Calculated properties

formula; symmetry; functional; formation energy [eV per atom]
Ba3Sr3Pb2SbGe3; C2, no. 5; SevenNet-0 (machine-learned potential); -0.6